DFT results

Calculations on CB electrons in INZn₂ (Pnma) with r²SCAN with spin–orbit coupling yield a thermoelectric power (TEP) at 900 K with doping of 1e+18 per cubic centimetre of -433 uV/K, a thermoelectric power (TEP) at 900 K with doping of 1e+19 per cubic centimetre of -241 uV/K and a thermoelectric power (TEP) at 900 K with doping of 1e+20 per cubic centimetre of -89 uV/K. Calculations on hole carriers in ISbTe (C2/m) with HSE06 with spin–orbit coupling yield a thermoelectric power (TEP) at 900 K with doping of 1e+18 per cubic centimetre of 592 uV/K, a thermoelectric power (TEP) at 900 K with doping of 1e+19 per cubic centimetre of 502 uV/K, a thermoelectric power (TEP) at 900 K with doping of 1e+20 per cubic centimetre of 309 uV/K and a thermoelectric power (TEP) at 900 K with doping of 1e+21 per cubic centimetre of 144 uV/K. With r²SCAN with spin–orbit coupling, we obtain for CB electrons in Al₂O₆W (P4₂/mnm) a thermoelectric power (TEP) at 900 K with doping of 1e+18 per cubic centimetre of -666 uV/K, a thermoelectric power (TEP) at 900 K with doping of 1e+19 per cubic centimetre of -468 uV/K, a thermoelectric power (TEP) at 900 K with doping of 1e+20 per cubic centimetre of -274 uV/K and a thermoelectric power (TEP) at 900 K with doping of 1e+21 per cubic centimetre of -107 uV/K. With HSE06 with spin–orbit coupling, we obtain for holes in AgVTeO6 (P-31c) a thermoelectric power (TEP) at 900 K with doping of 1e+18 per cubic centimetre of 300 uV/K, a thermoelectric power (TEP) at 900 K with doping of 1e+19 per cubic centimetre of 574 uV/K, a thermoelectric power (TEP) at 900 K with doping of 1e+20 per cubic centimetre of 386 uV/K and a thermoelectric power (TEP) at 900 K with doping of 1e+21 per cubic centimetre of 194 uV/K. With HSE06 with spin–orbit coupling, we obtain for electrons in marcasite-type FeP2 (Pnnm) a thermoelectric power (TEP) at 900 K with doping of 1e+18 per cubic centimetre of -729 uV/K, a thermoelectric power (TEP) at 900 K with doping of 1e+19 per cubic centimetre of -532 uV/K, a thermoelectric power (TEP) at 900 K with doping of 1e+20 per cubic centimetre of -336 uV/K and a thermoelectric power (TEP) at 900 K with doping of 1e+21 per cubic centimetre of -163 uV/K. With HSE06 with spin–orbit coupling, we obtain for hole carriers in CdF₇RbZr (Cmcm) (remark: The holes are so heavy that they may hop rather than move in bands, which the calculation assumes) a thermoelectric power (TEP) at 900 K with doping of 1e+18 per cubic centimetre of 825 uV/K, a thermoelectric power (TEP) at 900 K with doping of 1e+19 per cubic centimetre of 627 uV/K, a thermoelectric power (TEP) at 900 K with doping of 1e+20 per cubic centimetre of 428 uV/K and a thermoelectric power (TEP) at 900 K with doping of 1e+21 per cubic centimetre of 225 uV/K. Calculations on CB electrons in I₃O₉Sc (R3̄) with HSE06 with spin–orbit coupling yield a thermoelectric power (TEP) at 900 K with doping of 1e+18 per cubic centimetre of -777 uV/K, a thermoelectric power (TEP) at 900 K with doping of 1e+19 per cubic centimetre of -578 uV/K, a thermoelectric power (TEP) at 900 K with doping of 1e+20 per cubic centimetre of -380 uV/K and a thermoelectric power (TEP) at 900 K with doping of 1e+21 per cubic centimetre of -185 uV/K. With HSE06 with spin–orbit coupling, we obtain for holes in Cs2HgF4 (I4/mmm) a thermoelectric power (TEP) at 900 K with doping of 1e+18 per cubic centimetre of 795 uV/K, a thermoelectric power (TEP) at 900 K with doping of 1e+19 per cubic centimetre of 597 uV/K, a thermoelectric power (TEP) at 900 K with doping of 1e+20 per cubic centimetre of 401 uV/K and a thermoelectric power (TEP) at 900 K with doping of 1e+21 per cubic centimetre of 214 uV/K. Calculations on hole carriers in Bi₂Ca₂O₂Se₃ (C2/m) with r²SCAN with spin–orbit coupling (remark: The undoped crystal's own electrons and holes change the coefficient by 10 μV/K or more up to 10¹⁸ per cm³ at 900 K, and the second set's often at heavier doping and lower temperature too. Those values hang on the gap, and on giving electrons and holes the same relaxation time. r2SCAN usually makes a gap too narrow. HSE06 gives these bands a gap of 0.97 eV) yield a thermoelectric power (TEP) at 900 K with doping of 1e+18 per cubic centimetre of 365 uV/K, a thermoelectric power (TEP) at 900 K with doping of 1e+19 per cubic centimetre of 379 uV/K, a thermoelectric power (TEP) at 900 K with doping of 1e+20 per cubic centimetre of 209 uV/K and a thermoelectric power (TEP) at 900 K with doping of 1e+21 per cubic centimetre of 79 uV/K. Calculations on CB electrons in CdHg₂MgTe₄ (I4̄2m) with HSE06 with spin–orbit coupling yield a thermoelectric power (TEP) at 900 K with doping of 1e+18 per cubic centimetre of -330 uV/K and a thermoelectric power (TEP) at 900 K with doping of 1e+19 per cubic centimetre of -158 uV/K. With HSE06 with spin–orbit coupling, we obtain for hole carriers in GeS₃Tl₂ (P1̄) a thermoelectric power (TEP) at 900 K with doping of 1e+18 per cubic centimetre of 705 uV/K, a thermoelectric power (TEP) at 900 K with doping of 1e+19 per cubic centimetre of 506 uV/K, a thermoelectric power (TEP) at 900 K with doping of 1e+20 per cubic centimetre of 311 uV/K and a thermoelectric power (TEP) at 900 K with doping of 1e+21 per cubic centimetre of 130 uV/K. Calculations on hole carriers in N₂Zn₃ (Ia3̄) with r²SCAN with spin–orbit coupling (remark: The undoped crystal's own electrons and holes change the coefficient by 10 μV/K or more up to 10¹⁹ per cm³ at 300 K, up to 10²⁰ at 600 K and up to 10²⁰ at 900 K, and the second set's often at heavier doping and lower temperature too. Those values, of which some even have their sign reversed, hang on the gap, and on giving electrons and holes the same relaxation time. r2SCAN usually makes a gap too narrow. HSE06 gives these bands a gap of 0.93 eV) yield a thermoelectric power (TEP) at 900 K with doping of 1e+18 per cubic centimetre of -72 uV/K, a thermoelectric power (TEP) at 900 K with doping of 1e+19 per cubic centimetre of -30 uV/K, a thermoelectric power (TEP) at 900 K with doping of 1e+20 per cubic centimetre of 264 uV/K and a thermoelectric power (TEP) at 900 K with doping of 1e+21 per cubic centimetre of 182 uV/K. With r²SCAN with spin–orbit coupling, we obtain for holes in TlScSe2 (R-3m) (remark: The undoped crystal's own electrons and holes change the coefficient by 10 μV/K or more up to 10¹⁸ per cm³ at 900 K, and the second set's often at heavier doping and lower temperature too. Those values hang on the gap, and on giving electrons and holes the same relaxation time. r2SCAN usually makes a gap too narrow. HSE06 gives these bands a gap of 0.88 eV) a thermoelectric power (TEP) at 900 K with doping of 1e+18 per cubic centimetre of 313 uV/K, a thermoelectric power (TEP) at 900 K with doping of 1e+19 per cubic centimetre of 287 uV/K and a thermoelectric power (TEP) at 900 K with doping of 1e+20 per cubic centimetre of 124 uV/K. Calculations on electrons in SrGaSn (P63/mmc) with r²SCAN with spin–orbit coupling (remark: The undoped crystal's own electrons and holes change the coefficient by 10 μV/K or more up to 10²¹ per cm³ at 300 K, up to 10²¹ at 600 K and up to 10²¹ at 900 K, and the second set's often at heavier doping and lower temperature too. Those values hang on the overlap, and on giving electrons and holes the same relaxation time. r2SCAN can close a real gap. HSE06 gives these bands no gap) yield a thermoelectric power (TEP) at 900 K with doping of 1e+18 per cubic centimetre of -35 uV/K, a thermoelectric power (TEP) at 900 K with doping of 1e+19 per cubic centimetre of -35 uV/K, a thermoelectric power (TEP) at 900 K with doping of 1e+20 per cubic centimetre of -37 uV/K and a thermoelectric power (TEP) at 900 K with doping of 1e+21 per cubic centimetre of -44 uV/K. With r²SCAN with spin–orbit coupling, we obtain for hole carriers in Al₂S₃SeZn (P1) a thermoelectric power (TEP) at 900 K with doping of 1e+18 per cubic centimetre of 790 uV/K, a thermoelectric power (TEP) at 900 K with doping of 1e+19 per cubic centimetre of 592 uV/K, a thermoelectric power (TEP) at 900 K with doping of 1e+20 per cubic centimetre of 394 uV/K and a thermoelectric power (TEP) at 900 K with doping of 1e+21 per cubic centimetre of 202 uV/K. With HSE06 with spin–orbit coupling, we obtain for electrons in AgP3Se6 (C2) a thermoelectric power (TEP) at 900 K with doping of 1e+18 per cubic centimetre of -656 uV/K, a thermoelectric power (TEP) at 900 K with doping of 1e+19 per cubic centimetre of -458 uV/K, a thermoelectric power (TEP) at 900 K with doping of 1e+20 per cubic centimetre of -268 uV/K and a thermoelectric power (TEP) at 900 K with doping of 1e+21 per cubic centimetre of -109 uV/K.